First-principles data

* SrCoOS (Pmmm, No. 47), at 2 GPa: DFT (PBE) lattice constant a 3.887 Å, lattice constant b 4.099 Å, lattice constant c 4.493 Å, density 4.515 g/cm³, mean distance to the nearest neighbour 2.239 Å, shortest distance from S to its first shell of neighbours 2.247 Å
* TaVO5 (Pmn2_1, No. 31), -3% biaxial strain in the (100) plane: DFT (PBE) lattice constant a 3.847 Å, lattice constant b 3.861 Å, lattice constant c 12.10 Å, density 5.761 g/cm³, mean distance to the nearest neighbour 1.795 Å, shortest distance from Ta to its first shell of neighbours 1.853 Å